| Crystal | Space group | System | Functional | Remark | Result |
|---|---|---|---|---|---|
| CsCl-type InPd | - | Pd-site Ga, 1 in 16 | HSE06 hybrid DFT | - | near-Fermi-level density of states (DOS, window half-width ≈ 0.4 eV) 0.270 states/eV per atom |
| Ni2Co | I4/mmm, No. 139 | Co-site Fe, 1 in 9 | DFT (PBEsol) | - | near-Fermi-level density of states (DOS, window half-width ≈ 0.4 eV) 1.144 states/eV per atom; degree of spin polarisation around EF -61.50 %; net spin magnetic moment per cell 26.66 Bohr magnetons; max. atomic spin moment ms 2.590 Bohr magnetons |
| Sn3Au2 | P6_3/mmc, No. 194 | neutral Sn vacancy (4-fold site), 40-atom cell | OFR2 | - | near-Fermi-level density of states (DOS, window half-width ≈ 0.4 eV) 0.413 states/eV per atom |
| Ruddlesden–Popper Cr3Sr4O10 | - | - | optPBE-vdW | not the ground state | near-Fermi-level density of states (DOS, window half-width ≈ 0.4 eV) 0.464 states/eV per atom; degree of spin polarisation around EF 90.95 %; max. atomic spin moment ms 1.861 Bohr magnetons |
| Al4CoRh2 | P4/mmm, No. 123 | neutral Al-on-Co antisite defect, 28-atom cell | AM05+SOC | - | near-Fermi-level density of states (DOS, window half-width ≈ 0.4 eV) 0.414 states/eV per atom; net spin magnetic moment per cell 0.987 Bohr magnetons; max. atomic spin moment ms 0.440 Bohr magnetons; largest orbital moment magnitude on any atom 0.017 Bohr magnetons |
| Sc4TeSe | P2_1/m, No. 11 | - | r2SCAN meta-GGA | - | near-Fermi-level density of states (DOS, window half-width ≈ 0.4 eV) 0.954 states/eV per atom |
| RuCu3Al8 | Pm-3m | - | rev-vdW-DF2 | - | near-Fermi-level density of states (DOS, window half-width ≈ 0.4 eV) 0.417 states/eV per atom |
| PtCa2Ge2 | C2/m, No. 12 | neutral Ca vacancy (8-fold site), 30-atom cell | r2SCAN meta-GGA | - | near-Fermi-level density of states (DOS, window half-width ≈ 0.4 eV) 0.444 states/eV per atom |
| ZnNb4C2As | Amm2, No. 38 | - | DFT (PBEsol) | - | near-Fermi-level density of states (DOS, window half-width ≈ 0.4 eV) 0.357 states/eV per atom |
| Ge15C | P1, No. 1 | - | DFT (PBEsol) | - | near-Fermi-level density of states (DOS, window half-width ≈ 0.4 eV) 0.088 states/eV per atom |
| Pt9TiHf2 | P4/mmm, No. 123 | neutral Hf vacancy, 48-atom cell | r2SCAN meta-GGA | - | near-Fermi-level density of states (DOS, window half-width ≈ 0.4 eV) 0.365 states/eV per atom |
| Ru3Rh4Co7 | P3m1 | - | r2SCAN meta-GGA | - | near-Fermi-level density of states (DOS, window half-width ≈ 0.4 eV) 1.008 states/eV per atom; degree of spin polarisation around EF -20.48 %; max. atomic spin moment ms 2.046 Bohr magnetons |
| Fe3Ga | Pm-3n | Pb substituting for Ga, 1 in 8 | BEEF-vdW | - | near-Fermi-level density of states (DOS, window half-width ≈ 0.4 eV) 0.683 states/eV per atom; degree of spin polarisation around EF -22.88 %; max. atomic spin moment ms 2.266 Bohr magnetons |
| Nb3TiC2N2 | R3m, No. 160 | - | DFT (PBEsol) | - | near-Fermi-level density of states (DOS, window half-width ≈ 0.4 eV) 0.331 states/eV per atom |
| AuPd2RhBa6 | R3, No. 146 | - | r2SCAN meta-GGA | - | near-Fermi-level density of states (DOS, window half-width ≈ 0.4 eV) 0.589 states/eV per atom |
| VNbTa3 | C2/m, No. 12 | - | DFT-LDA | - | near-Fermi-level density of states (DOS, window half-width ≈ 0.4 eV) 1.422 states/eV per atom |
| GaPd3Pt12 | P4/mmm, No. 123 | neutral Pt vacancy (site 3 of 5), 32-atom cell | r2SCAN meta-GGA | - | near-Fermi-level density of states (DOS, window half-width ≈ 0.4 eV) 1.197 states/eV per atom |
| Ag8Al3 | C2/m | neutral Ag vacancy (site 2 of 4), 33-atom cell | r2SCAN+SOC | - | near-Fermi-level density of states (DOS, window half-width ≈ 0.4 eV) 0.267 states/eV per atom |
| Cu2PtRh | Cm, No. 8 | Pt-site Al, 1 in 9 | r2SCAN meta-GGA | - | near-Fermi-level density of states (DOS, window half-width ≈ 0.4 eV) 0.879 states/eV per atom |
| RuTiZr2N4 | P2_1/m, No. 11 | - | HSE06 hybrid DFT | - | near-Fermi-level density of states (DOS, window half-width ≈ 0.4 eV) 0.183 states/eV per atom |
| trigonal BaSi2 | P-3m1, No. 164 | - | r2SCAN+rVV10 | - | near-Fermi-level density of states (DOS, window half-width ≈ 0.4 eV) 0.292 states/eV per atom |
| Cu2Li14O9 | P-3, No. 147 | - | r2SCAN meta-GGA | doubtful | near-Fermi-level density of states (DOS, window half-width ≈ 0.4 eV) 0.286 states/eV per atom |
| YLa2Sb2 | P4/mbm, No. 127 | neutral La vacancy, 30-atom cell | DFT (PBEsol) | - | near-Fermi-level density of states (DOS, window half-width ≈ 0.4 eV) 0.831 states/eV per atom |
| Sn6Pd6Ca | C2/m, No. 12 | Sn-site In (site 2 of 3), 1 in 12 | r2SCAN+SOC | - | near-Fermi-level density of states (DOS, window half-width ≈ 0.4 eV) 0.400 states/eV per atom |
| Zn3RhCa3 | P-1, No. 2 | - | HISS | - | near-Fermi-level density of states (DOS, window half-width ≈ 0.4 eV) 0.462 states/eV per atom |
| Pd2Pt5Sc | I4/mmm, No. 139 | neutral Pt-on-Pd antisite defect, 32-atom cell | r2SCAN+SOC | - | near-Fermi-level density of states (DOS, window half-width ≈ 0.4 eV) 0.865 states/eV per atom |
| NbO | Pm-3m, No. 221 | Nb-site Rh, 16.7% Rh | DFT (PBEsol) | - | near-Fermi-level density of states (DOS, window half-width ≈ 0.4 eV) 0.380 states/eV per atom |
| Co2NpSi2 | I4/mmm, No. 139 | - | DFT (PBEsol) | not the ground state | near-Fermi-level density of states (DOS, window half-width ≈ 0.4 eV) 1.672 states/eV per atom; degree of spin polarisation around EF 61.42 %; max. atomic spin moment ms 3.143 Bohr magnetons |
| V2TaTiO6 | R3, No. 146 | vanadium-site W (site 1 of 2), 1 in 8 | optB86b-vdW | - | near-Fermi-level density of states (DOS, window half-width ≈ 0.4 eV) 0.528 states/eV per atom; degree of spin polarisation around EF 27.18 %; net spin magnetic moment per cell 16.37 Bohr magnetons; max. atomic spin moment ms 2.059 Bohr magnetons |
| Al3GaPSb3 | R3m, No. 160 | neutral Ga vacancy, 32-atom cell | r2SCAN+SOC | - | near-Fermi-level density of states (DOS, window half-width ≈ 0.4 eV) 0.268 states/eV per atom |
| InMnV6 | Pm-3, No. 200 | neutral vanadium vacancy, 32-atom cell | r2SCAN meta-GGA | - | near-Fermi-level density of states (DOS, window half-width ≈ 0.4 eV) 1.041 states/eV per atom |
| Ti4N3 | I4/mmm, No. 139 | - | optB86b-vdW | - | near-Fermi-level density of states (DOS, window half-width ≈ 0.4 eV) 0.554 states/eV per atom |